DFT results

Q: What does r2SCAN meta-GGA give for Ta3RhAl2C [Fd-3m, #227]?
A: The mean Bader basin volume (Ta) is 14.9 Å³, the mean Bader basin volume (Rh) is 27.3 Å³, the mean Bader basin volume (Al) is 8.2 Å³ and the mean Bader basin volume (C) is 11.4 Å³.